DFT results

TaAl2 in Fm-3m, on the lattice of MoAl2 by AM05 -> D(E) averaged from about 0.2 eV below to about 0.2 eV above E_F 0.959 states/eV per atom, mean Fermi velocity ⟨v_F⟩ 4.219 10⁵ m/s
VW2GeSi5 in I4mm by PW91 -> D(E) averaged from about 0.2 eV below to about 0.2 eV above E_F 0.287 states/eV per atom
AgSbF2Br2 in P4mm by PBE+D3(BJ) -> D(E) averaged from about 0.2 eV below to about 0.2 eV above E_F 0.088 states/eV per atom
B2 NiTi in Pm-3m by DFT-PBE -> D(E) averaged from about 0.2 eV below to about 0.2 eV above E_F 1.428 states/eV per atom, mean Fermi velocity ⟨v_F⟩ 3.329 10⁵ m/s
Al2B2N3As in Pmm2 by DFT (r2SCAN) -> D(E) averaged from about 0.2 eV below to about 0.2 eV above E_F 0.203 states/eV per atom
hexagonal close-packed Li, under uniaxial strain of +1% in the [11-20] direction by AM05 -> D(E) averaged from about 0.2 eV below to about 0.2 eV above E_F 0.493 states/eV per atom, mean Fermi velocity ⟨v_F⟩ 7.623 10⁵ m/s
Zr2TiPtSi4 in Pm by WC -> D(E) averaged from about 0.2 eV below to about 0.2 eV above E_F 0.483 states/eV per atom
bcc Fe by DFT (LDA) -> D(E) averaged from about 0.2 eV below to about 0.2 eV above E_F 0.975 states/eV per atom, mean Fermi velocity ⟨v_F⟩ 3.988 10⁵ m/s, DOS spin polarization near E_F 45.05 %, maximum local spin moment 2.182 μB [experiment: ordered moment = 2.2 μB (bcc, for Fe, 0 K, neutron diffraction)]
NbW2C2N in P3m1, +2% biaxial strain in the (0001) plane by DFT (LDA) -> D(E) averaged from about 0.2 eV below to about 0.2 eV above E_F 0.243 states/eV per atom, strain energy 21.19 meV per atom, mean in-plane stress (negative in compression) 16.05 GPa
Ta4WC5 in R-3m by DFT-PBEsol -> D(E) averaged from about 0.2 eV below to about 0.2 eV above E_F 0.340 states/eV per atom
B2 AlRu in Pm-3m by DFT (r2SCAN) -> D(E) averaged from about 0.2 eV below to about 0.2 eV above E_F 0.719 states/eV per atom, mean Fermi velocity ⟨v_F⟩ 6.068 10⁵ m/s
CsCeO2 in P4/mmm, under uniaxial strain of -1% in the [001] direction by DFT (r2SCAN) (remark: doubtful) -> D(E) averaged from about 0.2 eV below to about 0.2 eV above E_F 0.362 states/eV per atom, DOS spin polarization near E_F 74.56 %
ordered Cs0.5Rb0.5Fe2As2 in C2/m, collinear AFM, moments changing sign from one (110) plane to the next by DFT-PBEsol -> D(E) averaged from about 0.2 eV below to about 0.2 eV above E_F 1.132 states/eV per atom, maximum local spin moment 1.485 μB, total energy with respect to the ferromagnetically initialised solution 34.68 meV per Fe atom
Al2Bi2Te3 in R-3m by LDA (VWN) -> D(E) averaged from about 0.2 eV below to about 0.2 eV above E_F 0.277 states/eV per atom
Co4BC in I422, ferromagnetic by LDA (VWN) -> D(E) averaged from about 0.2 eV below to about 0.2 eV above E_F 1.178 states/eV per atom, DOS spin polarization near E_F -48.74 %, maximum local spin moment 0.830 μB
CrV3O6 in R3 by revPBE -> D(E) averaged from about 0.2 eV below to about 0.2 eV above E_F 1.272 states/eV per atom, DOS spin polarization near E_F 10.77 %, maximum local spin moment 1.220 μB
RuRh2Al3 in Cmmm by DFT-PBE -> D(E) averaged from about 0.2 eV below to about 0.2 eV above E_F 0.219 states/eV per atom, Drude plasma energy ħω_p averaged over directions 5.123 eV, ρ_0λ averaged over transport directions 15.41 10⁻¹⁶ Ω m²
Ce4AuAgCu2 in Pmmm by DFT-PBEsol -> D(E) averaged from about 0.2 eV below to about 0.2 eV above E_F 2.317 states/eV per atom
TiWO4 in I-4m2, -0.75% (001) biaxial strain by DFT (r2SCAN) -> D(E) averaged from about 0.2 eV below to about 0.2 eV above E_F 0.284 states/eV per atom, strain energy 2.886 meV per atom, mean in-plane stress (negative in compression) -5.847 GPa
SbRuO3 in R3c by DFT-PBEsol -> D(E) averaged from about 0.2 eV below to about 0.2 eV above E_F 0.461 states/eV per atom
Mn2Co2N in P4/mmm, +2% (110) biaxial strain by AM05 -> D(E) averaged from about 0.2 eV below to about 0.2 eV above E_F 1.194 states/eV per atom, DOS spin polarization near E_F -22.24 %, maximum local spin moment 2.047 μB
WMo5 in P4/mmm, -0.8% uniaxial strain along [001] by DFT-PBE -> D(E) averaged from about 0.2 eV below to about 0.2 eV above E_F 0.552 states/eV per atom
LiPtIn2 in Fm-3m by DFT (r2SCAN) -> D(E) averaged from about 0.2 eV below to about 0.2 eV above E_F 0.230 states/eV per atom, mean Fermi velocity ⟨v_F⟩ 11.88 10⁵ m/s
Nb2S5 in P2/m, under an applied pressure of 7.5 GPa by DFT-PBEsol -> D(E) averaged from about 0.2 eV below to about 0.2 eV above E_F 0.419 states/eV per atom, H − H(I4/mmm) -511.1 meV per atom